According to RPA@r2SCAN, CsK2H6N3 [Cm] (remark: doubtful: the cell and its end members may not have kept one structure) has an enthalpy of mixing ΔH_mix from the Cm end members CsH2N and KH2N of 3.632 meV per atom.